Calculated properties

bare, unpassivated ($\bar{1}$11) surface of the monoclinic polymorph of HfO$_2$, Cl atom (in Cl3Si; bonded to Si) of the adsorbed product of the step SiCl3* → SiCl2* + Cl* (earlier: Si2Cl6 dissociates at its bond to SiCl3; SiCl3 = trichlorosilyl), surface concentration Γ = 0.76 nm⁻²
functional: HSE06 ΔSCF on r2SCAN+rVV10 geometries
remark: not checked against measurements; the product may have lower forms
ΔBE(Cl 2p3/2) vs. Cl bonded to Si in Si$_2$Cl$_6$(g): -2.17 eV

m-phase HfO$_2$(001) contacted on both sides by TaN(001), Ta atom (bonded to 1 O at 2.02 Å and 5 N at 2.06 to 2.22 Å; bonded to the added O; 2.3 Å into the electrode from the electrode's outer plane) at interstitial O (3.4 Å into the electrode from the electrode's outer plane) in a stack
functional: r2SCAN ΔSCF
remark: atoms' shifts narrowly missed their lab check; one small model of the interface; the stack has a lower, rebuilt form; includes a wider rearrangement of the stack
Ta 4f chemical shift with respect to TaF$_5$ vapour (solid's binding energy from the Fermi level, vapour's from the vacuum level): -11.45 eV
Ta 4f CLS vs. the average BE in the defect-free electrode interior: 0.50 eV

cluster of 3 Ti atoms on a MoSe$_2$ monolayer, lowest-energy 3D or upright configuration
functional: r2SCAN+rVV10
shortest Ti-Ti bond length in the cluster: 2.23 Å
shortest interatomic distance to Se in the surface: 2.38 Å
total Bader charge of the cluster: 1.66 e
cluster-projected net spin moment, Hirshfeld scheme: 3.2 μ_B
binding energy of the cluster to the surface, relative to the free cluster in the same frozen geometry (positive if bound): 3.01 eV

hexagonal La$_2$O$_3$, fluorine–vacancy defect pair (F$_{\mathrm{O}}$–V$_{\mathrm{O}}$), charge -1, spin 1, on the O site with 6 La at a mean 2.73 Å and the O site with 4 La at a mean 2.39 Å, about Cs symmetry, nucleus: La with 6 O at 2.41 to 3.04 Å, with the most spin
functional: PBEsol on HSE06 geometries
remark: hardly checked against measurements for such a metal; the orbital term is left out, and may be large; the isotropic part lacks core polarization
A$_{iso}$(¹³⁹La): 123 MHz
anisotropic HF constant b of ¹³⁹La (defined by A∥ = a + 2b): 5.81 MHz

a-In-Zn-O (cation ratio In:Zn = 1:2), In atom (bonded to 5 O; 3.25 Å from the defect) at an O vacancy holding two H (charge +2; as one H on metal and a hydroxyl; the missing O was bonded to 1 In and 3 Zn; nearest metals Zn at 1.7 Å, In at 1.9 Å, Zn at 2.2 Å, Zn at 2.7 Å and In at 3.3 Å)
functional: HSE06 on r2SCAN geometries
remark: such values missed their lab check, which had only other elements; a learned potential made the glass
¹¹⁵In NMR quadrupolar coupling parameter C_Q: 307 MHz

NbP (I41md), free-standing 0.67 nm thick (100) film, 4 atomic layers, with 2.6 N atoms/nm² adsorbed in an ordered layer on the top face, 300 K, current along [001]
functional: r²SCAN
remark: not checked against measurements; magnetic here, unlike the bulk, perhaps spuriously; functionals differ widely on its moments
ballistic conductance per unit width at E − E$_F$ = -0.2 eV: 1.30 G₀/nm
ballistic conductance per unit width at E − E$_F$ = -0.1 eV: 1.67 G₀/nm
ballistic conductance per unit width at E − E$_F$ = +0.1 eV: 2.14 G₀/nm
ballistic conductance per unit width at E − E$_F$ = +0.2 eV: 1.96 G₀/nm

gaseous SbMe3, name: trimethylantimony
functional: binary-encounter-Bethe (BEB) theory on G0W0 levels//ωB97X-D3(BJ)
remark: not checked against measurements
electron energy at which the ionization cross section peaks: 64 eV

adsorbate-free Ir(111), band of the scissor of CH2 bonded to C and Zn (one mode per cell) at the reacting site after the step ZnEt2 → ZnEt* + Et*, computational cell 1.0 nm² in area
functional: rev-vdW-DF2
remark: such values missed their lab check in r2SCAN+rVV10; the product may have lower forms
harmonic normal-mode frequency: 1396 cm-1